First-principles data

gaseous HfI(NMe2)3⁻, doublet, anion of: tris(dimethylamido)iodohafnium | ωB97X-D3(BJ) (remark: the ion is at best metastable) | largest N-Hf-N angle 129 degrees